- B6P2AsSb3 (P3m1), -1.6% biaxial strain in the (10-10) plane: HSE06 calculated band gap 0.38 eV